crystal; space group; system; method; result
Y₂Au; Pnma; -; AM05; mean density of states in a window of roughly ±0.4 eV centred on E_F 0.872 states/eV per atom
CaPtPdIn; F4̄3m; (110)-oriented surface, 4.7 Å thick film; HSE06 hybrid DFT; electron work function 3.0 eV